Simulation summary

PBEsol+DMFT at 600 K with a fixed double counting predicts that tetragonal YFe2Si2 (I4/mmm) (double counting: fixed, kelvin: 600) has a magnetic-ion share of the DMFT DOS at the gap edge where that share is smaller (0 if gapless or if a wide band sets the gap) of 0.0 %.

PBEsol+DMFT at 600 K with a fixed double counting gives DyFeGe2 (P21/m) (remark: 4f levels left out) a magnetic-ion share of the DMFT DOS at the gap edge where that share is smaller (0 if gapless or if a wide band sets the gap) of 0.0 %.

PBEsol+DMFT at 600 K predicts that MnHf(BO3)2 (R-3) (double counting: following, kelvin: 600) has a magnetic-ion share of the DMFT DOS at the gap edge where that share is smaller (0 if gapless or if a wide band sets the gap) of 0.0 % and a mean persistent Mn moment (DMFT) of 4.9 Bohr magnetons.

PBEsol+DMFT at 600 K with J = 1 eV and a fixed double counting predicts that A-site-ordered perovskite CaCu3Fe4O12 (Im-3) (j: 1.0, double counting: fixed, kelvin: 600) has a magnetic-ion share of the DMFT DOS at the gap edge where that share is smaller (0 if gapless or if a wide band sets the gap) of 0.0 %.

PBEsol+DMFT at 300 K with a fixed double counting predicts that KMgFe4As4 (P4/mmm) (double counting: fixed, kelvin: 300) has a magnetic-ion share of the DMFT DOS at the gap edge where that share is smaller (0 if gapless or if a wide band sets the gap) of 0.0 %.

PBEsol+DMFT at 600 K gives orthorhombic CaAcV2O6 (Pmn21) a magnetic-ion share of the DMFT DOS at the gap edge where that share is smaller (0 if gapless or if a wide band sets the gap) of 0.0 %.

PBEsol+DMFT at 600 K predicts that orthorhombic PdRuO4 (Cmmm) (double counting: following, kelvin: 600) has a magnetic-ion share of the DMFT DOS at the gap edge where that share is smaller (0 if gapless or if a wide band sets the gap) of 0.0 %.

PBEsol+DMFT at 600 K predicts that tetragonal NaCuPd2O4 (P42/mmc) (double counting: following, kelvin: 600) has a magnetic-ion share of the DMFT DOS at the gap edge where that share is smaller (0 if gapless or if a wide band sets the gap) of 0.0 %.

PBEsol+DMFT at 600 K with a fixed double counting predicts that tetragonal ReCo2Pd2 (I4/mmm) (double counting: fixed, kelvin: 600) has a magnetic-ion share of the DMFT DOS at the gap edge where that share is smaller (0 if gapless or if a wide band sets the gap) of 0.0 %.

PBEsol+DMFT at 600 K gives FeVO3 (R-3) (double counting: following, kelvin: 600) a magnetic-ion share of the DMFT DOS at the gap edge where that share is smaller (0 if gapless or if a wide band sets the gap) of 75 %.

PBEsol+DMFT at 600 K with a fixed double counting gives Fe3Ir3Ga2 (P-4m2) (double counting: fixed, kelvin: 600) a magnetic-ion share of the DMFT DOS at the gap edge where that share is smaller (0 if gapless or if a wide band sets the gap) of 0.0 % and a mean persistent Fe moment (DMFT) of 2.5 Bohr magnetons.

PBEsol+DMFT at 600 K with a fixed double counting predicts that cubic TiMn (Pm-3m) (double counting: fixed, kelvin: 600) has a magnetic-ion share of the DMFT DOS at the gap edge where that share is smaller (0 if gapless or if a wide band sets the gap) of 0.0 %.

PBEsol+DMFT at 600 K gives tetragonal perovskite PbVO3 (double counting: following, kelvin: 600) a magnetic-ion share of the DMFT DOS at the gap edge where that share is smaller (0 if gapless or if a wide band sets the gap) of 79 %.

PBEsol+DMFT at 600 K predicts that corundum-type V2O3 (double counting: following, kelvin: 600) has a magnetic-ion share of the DMFT DOS at the gap edge where that share is smaller (0 if gapless or if a wide band sets the gap) of 0.0 %.

PBEsol+DMFT at 600 K predicts that hexagonal CrH (P63/mmc) (kelvin: 600) has a magnetic-ion share of the DMFT DOS at the gap edge where that share is smaller (0 if gapless or if a wide band sets the gap) of 0.0 %.

PBEsol+DMFT at 600 K with a fixed double counting predicts that trigonal VMn2H2 (P-3m1) (double counting: fixed, kelvin: 600) has a magnetic-ion share of the DMFT DOS at the gap edge where that share is smaller (0 if gapless or if a wide band sets the gap) of 0.0 %.